- the gas-phase dissociation cyclopentanone → C5H7O (SMILES O=C1[CH]CCC1) + H: PBE0-D3(BJ)//ωB97X-D3(BJ) (remark: not checked against measurements) energy required to break the bond at T = 0 K 3.69 eV
- gas-phase dissociation MoOCl(NEt2) → MoCl(NEt2) + O: B2GP-PLYP-D3(BJ)//ωB97X-D3(BJ) (remark: not checked against measurements; a ground state's spin is unsure) energy required to break the bond at T = 0 K 6.75 eV
- the gas-phase dissociation Ru(CO)4(thf) → Ru(CO)4 + THF, thf: tetrahydrofuran: r2SCAN-D4//ωB97X-D3(BJ) (remark: not checked against measurements) energy required to break the bond at T = 0 K 0.71 eV
- gas-phase dissociation InF3(NHMe2) → InF3 + HNMe2: r2SCAN-D4//ωB97X-D3(BJ) (remark: not checked against measurements) energy required to break the bond at T = 0 K 1.67 eV
- removal of one chlorine atom from an isolated GeCl3(NH2) molecule to leave GeCl2(NH2): ωB97M-V//ωB97X-D3(BJ) (remark: not checked against measurements) energy required to break the bond at T = 0 K 3.85 eV
- gas-phase dissociation InMe(OEt) → In(OEt) + CH3: CCSD(T)//ωB97X-D3(BJ) (remark: not checked against measurements) energy required to break the bond at T = 0 K 0.59 eV
- MoF4(OH)(g) dissociating to MoF4(g) and OH(g): PBE0-D3(BJ)//ωB97X-D3(BJ) (remark: not checked against measurements) energy required to break the bond at T = 0 K 3.27 eV
- the gas-phase dissociation Rh(acac)(cod) → Rh(acac) + cod, acac: acetylacetonato, cod: 1,5-cyclooctadiene: r2SCAN-D4//ωB97X-D3(BJ) (remark: not checked against measurements; a ground state's spin is unsure) energy required to break the bond at T = 0 K 4.17 eV
- gas-phase dissociation TeMe(SiH3) → Te(SiH3) + CH3: B2GP-PLYP-D3(BJ)//ωB97X-D3(BJ) (remark: not checked against measurements) energy required to break the bond at T = 0 K 2.14 eV
- GeCl3(OCH2CF3)(g) dissociating to GeCl3(g) and OCH2CF3(g): PBE0-D3(BJ)//ωB97X-D3(BJ) (remark: not checked against measurements) energy required to break the bond at T = 0 K 3.41 eV
- gas-phase dissociation Ga(allyl)Me2 → Ga(allyl)Me + CH3: ωB97M-V//ωB97X-D3(BJ) (remark: not checked against measurements) energy required to break the bond at T = 0 K 3.19 eV
- the gas-phase dissociation SF5Cl → SF5 + Cl: CCSD(T)//ωB97X-D3(BJ) (remark: not checked against measurements) energy required to break the bond at T = 0 K 2.53 eV
- gas-phase dissociation HfCpF → HfF + Cp: PBE0-D3(BJ)//ωB97X-D3(BJ) (remark: not checked against measurements) energy required to break the bond at T = 0 K 4.34 eV
- removal of one iodine atom from an isolated TaCl3I molecule to leave TaCl3: PBE0-D3(BJ)//ωB97X-D3(BJ) (remark: not checked against measurements; includes a large, rough spin-orbit shift; a ground state's spin is unsure) energy required to break the bond at T = 0 K 3.03 eV
- gas-phase dissociation TiCp(OH)2 → TiCp(OH) + OH: ωB97M-V//ωB97X-D3(BJ) (remark: not checked against measurements) energy required to break the bond at T = 0 K 4.81 eV
- gas-phase dissociation InMe(OSiH3) → InMe + SiH3O: CCSD(T)//ωB97X-D3(BJ) (remark: not checked against measurements) energy required to break the bond at T = 0 K 2.79 eV